Task: estimate the PBEsol ΔSCF on r2SCAN+rVV10 geometries result for a Si atom (bonded to 3 N, and to 2 Rh of the surface) of intact adsorbed SiH(NMe2)3 on bare Rh(111) (coverage 1.01 per nm²) (remark: its lab check passed, but had no case like this; partly dissociated, with a bond stretched by over 18%; at best metastable, as a reacted form is lower).
Answer: core-level Si 2p3/2 binding energy (from the Fermi level, calibrated to one measured line) 100.35 eV

Q: What does RPBE//rev-vdW-DF2 give for Ti(NH₃)I₄* → Ti(NH₂)I₄* + H* on N/Ti-terminated TiN(100) (remark: this method puts whole depositions too far uphill)?
A: The reaction energy (each species adsorbed separately) is 0.73 eV.

Task: estimate the RPBE//rev-vdW-DF2 result for the reaction Zr(CH2)(CH3)* → Zr(CH3)* + CH2* on Si-terminated ZrSi2(021) (axes c < a < b) (remark: the barrier may be too low, as DFT didn't follow the whole path).
Answer: activation barrier from the adsorbed reactant 1.00 eV

Q: What does RPBE-D3(0) on r2SCAN+rVV10 geometries give for one NH3 molecule on free-standing monolayer h-BN with a triangular nine-atom hole (six B and three N) whose 9 rim atoms each carry one H (remark: r2SCAN+rVV10 missed its lab check on the few such cases measured; partly strain, at r2SCAN+rVV10's lattice constant)?
A: The barrier to pass through the sheet from its physisorption well is 0.182 eV.

Q: What does LDA give for Al,Ti-codoped polar orthorhombic (Pca2_1) HfO₂ with Al on 12.5% and Ti on 6.25% of the cation sites and compensating vacancies on 3.12% of the O sites (σ = 0, single SQS configuration, Hf₂₆Al₄Ti₂O₆₂) (remark: not checked against measurements; the polar phase is strongly distorted)?
A: The lattice constant a is 5.142 Å, the lattice constant b is 4.920 Å and the lattice constant c is 4.970 Å.

Task: estimate the r2SCAN with HSE06 band edges result for vanadium replacing Ga in β-Ga₂O₃ (4i Wyckoff site, 6 O neighbours, mean distance 2.00 Å) (remark: this method missed its lab check on levels).
Answer: zero phonon line (hole capture at charge 0) 2.71 eV, relaxation energy (hole capture at charge 0) 0.89 eV, mean phonon energy (hole capture at charge 0) 78 meV, lower bound on the Huang Rhys factor (hole capture at charge 0) 11.3, classical barrier to nonradiative capture (hole capture at charge 0) 0.94 eV and emission width at 300 K (hole capture at charge 0) 0.65 eV

Q: What does ωB97X-D3(BJ) give for gaseous IrH(SiHCl2)(acac)(CO)2 (acac: acetylacetonate)?
A: The dipole moment is 5.78 D.

Q: What does HSE06 (relaxed in HSE06) give for (O₂)_i in amorphous In–Ga–Zn–O (In:Ga:Zn = 4:2:3) (at a site beside a void where it rests at charge 0 as a triplet O2 molecule, with O bonded to In at 2.51 Å, In at 2.64 Å, and O bonded to no metal) (remark: a learned potential made the glass; not checked against measurements, and a related check on crystals missed; one site in one model)?
A: The transition level below conduction band (0/-2) is 0.48 eV, the transition level below conduction band (0/-1) is 0.73 eV and the transition level below conduction band (-1/-2) is 0.22 eV.

Task: estimate the r²SCAN result for surface V_Al on OsAl(111) (CsCl prototype, Al termination) (ideal surface with the energetically preferred termination) (remark: this method missed its lab check on pure metals' adatoms; its lowest form is Os vacancy plus Os on Al's site; this ideal face wouldn't be stable in equilibrium; uses lower magnetic states in which it wasn't relaxed).
Answer: migration barrier 2.00 eV and migration barrier counted from the lowest metastable state on its path 1.02 eV

Q: What does HSE06 + Boltzmann transport with a constant relaxation time give for Ti₅CuSb₃ (titanium copper antimonide) in P6₃/mcm, no. 193 (cell and coordinates from the r²SCAN meta-GGA) (remark: the same calculation in r2SCAN missed its lab check on Hall coefficients for a constant mean free path; so anisotropic that a polycrystal's value can lie far from the mean)?
A: The ordinary weak-field Hall coefficient at 295 K (negative if electron-like) (field along a) is 6.67 ×10⁻¹⁰ m³/C, the ordinary weak-field Hall coefficient at 295 K (negative if electron-like) (field along c) is -13.0 ×10⁻¹⁰ m³/C and the ordinary weak-field Hall coefficient at 295 K (negative if electron-like) (averaged over directions) is 0.117 ×10⁻¹⁰ m³/C.

Q: What does a mean-field microkinetic model on r2SCAN+rVV10//rev-vdW-DF2 (worse than guessing on published processes) give for Ir thermal ALD on Ir(211) with Ir(CH₂CHCH₂)₃ as the precursor and CH₃OH as the co-reactant (doses: 10 Pa for 2 s then 100 Pa for 10 s, with 5 s purges) (remark: this model missed its lab check; every site acts as a step edge in the model; the precursor already loosens a ligand as it lands; the model has no sink for the precursor's carbon, so any that stays limits growth; unlimited, CVD-like growth from an endless supply of gas, with solid C favoured)?
A: The net Ir growth per cycle (100 °C) is 17 atoms/nm², the net Ir growth per cycle (200 °C) is 3900 atoms/nm² and the net Ir growth per cycle (400 °C) is 29 atoms/nm².

Task: estimate the optB88-vdW//rev-vdW-DF2 result for adsorbed HBr on Mo(321) (remark: the same calculation in rev-vdW-DF2 missed its lab check).
Answer: adsorption energy (negative if bound) -0.60 eV

Task: estimate the RPBE//rev-vdW-DF2 result for SiCl₂F* → SiCl₂* + F* on Ni/Si-terminated NiSi(111).
Answer: activation barrier from the adsorbed reactant 0.86 eV

Task: estimate the ωB97M-V//ωB97X-D3(BJ) result for the AlCl₂ + NC₄H₈ dissociation channel of the isolated AlCl₂(NC₄H₈) molecule (ligand: pyrrolidino) (remark: not checked against measurements).
Answer: bond dissociation energy at 0 K 4.01 eV

Q: What does scalar-relativistic r2SCAN give for an isolated pair of neutral Pd and Cd atoms (lowest electronic state found, classical scattering by the repulsive part of the potential, Cd striking Pd at rest, by laboratory energy) (remark: not checked against measurements)?
A: The nuclear stopping cross section (at 206 eV) is 539 eV Å², the nuclear stopping cross section (at 617 eV) is 1040 eV Å², the nuclear stopping cross section (at 2056 eV) is 1930 eV Å² and the nuclear stopping cross section (at 6169 eV) is 3210 eV Å².

Task: estimate the HSE06 result for Au on In's site in bixbyite In2O3 in Ia-3 (in its lowest form at each charge) (remark: not checked against measurements).
Answer: relaxation volume (charge +2, Fermi level at the valence band top) -2.3 Å³, relaxation volume (charge +2, Fermi level at the conduction band bottom) 9.6 Å³, slope of the formation energy with tensile biaxial strain in the (001) plane (charge +2, Fermi level at the valence band top) 25 meV/%, slope of the formation energy with tensile strain under uniaxial stress along [110] (charge +2, Fermi level at the valence band top, minimum over orientations) -7 meV/% and slope of the formation energy with tensile strain under uniaxial stress along [110] (charge +2, Fermi level at the valence band top, maximum over orientations) 24 meV/%

Q: What does HSE06 give for the vacancy-O pair (V_Al–O_N) in AlN (aluminum nitride) (charge 0, spin 1, about Cs symmetry, nucleus: Al with 4 N at 1.87 to 1.89 Å, 1.87 Å from the atom with the most spin, mean of 2 alike, the higher in isotropic coupling's size of 2 such)?
A: The quadrupole coupling eQVzz/h of ²⁷Al is 2.60 MHz, the field-gradient asymmetry η is 0.78, the net spin on the atom (in its Voronoi cell) is 0.000 electrons, the net s spin on the atom (in its PAW sphere) is -0.003 electrons, the net p spin on the atom (in its PAW sphere) is -0.005 electrons and the net d spin on the atom (in its PAW sphere) is 0.004 electrons.

Q: What does r2SCAN on r2SCAN+rVV10 geometries give for reacted AlCl3 (split into AlCl (on W) and 2 × Cl (on W)) on clean W(110) surface (surface concentration Γ = 0.88 nm⁻²) (remark: other products may be lower)?
A: The work function with the adsorbate is 5.11 eV.

Task: estimate the r²SCAN result for W-site Au in amorphous WN (averaged over the different sites) (remark: not checked against measurements; a learned potential made the glass; only 2 sites gave a value; sites were chosen for an easy hop of the host's atom).
Answer: barrier to hop into a neighbouring W vacancy 0.45 eV

Q: What does ωB97X-D3(BJ) give for the gas-phase proton-transfer reaction TiCl₄ + H₂O₂ → Ti(OOH)Cl₃ + HCl?
A: The H-Cl distance (new bond in the second product) is 1.28 Å and the H-Cl Mayer bond order (new bond in the second product) is 0.99.

Q: What does ωB97M-V/SMD//B3LYP-D4 give for Si(SiH₃)₃-Cl in aqueous solution (reactant state, dash marks the bond to be attacked)?
A: The Si-Cl Wiberg bond order (bond to the leaving group) is 0.82, the intrinsic atomic orbital charge on the central Si is 0.22 e, the intrinsic atomic orbital charge on the leaving Cl is -0.38 e, the HOMO energy is -9.617 eV and the LUMO energy (may be a diffuse state) is 0.582 eV.

Task: estimate the TASK on r2SCAN geometries result for the F-43m phase of InAs with Sn-for-In substitution at 6.25% of the In positions (doping level 1.1×10²¹ cm⁻³) (periodically repeated neutral impurity, at the pure host's r2SCAN+rVV10 lattice constants, SOC not included) (remark: the same calculation in HSE06 missed its lab check).
Answer: calculated change in the band gap (undoped host with as many electrons in jellium) -0.037 eV

Task: estimate the ωB97M-V//ωB97X-D3(BJ) result for the gas-phase protolysis MoH2Cp2 + N2H4 → MoH2(NH2NH)Cp + CpH (remark: this method missed its lab check on activation energies).
Answer: activation enthalpy at 298 K (from separated reactants, singlet path) 159.9 kJ/mol

Task: estimate the ωB97X-D3(BJ) result for the entrance-channel complex of the gas-phase HCl + Si(NH₂)₄ → NH₃ + SiCl(NH₂)₃ reaction (singlet; second reactant: a molecular model of an amino group; surface modeled: silicon nitride).
Answer: H-Cl distance (bond that the reaction breaks) 1.37 Å, H-Cl Mayer bond order (bond that the reaction breaks) 0.80, Si-N distance (bond that the reaction breaks) 1.76 Å, Si-N Mayer bond order (bond that the reaction breaks) 1.01, H-N distance (bond that the reaction forms) 1.61 Å and H-N Mayer bond order (bond that the reaction forms) 0.17